tungsten digermanide (No. 180); r2SCAN; magnetic moment 0.0 μB/atom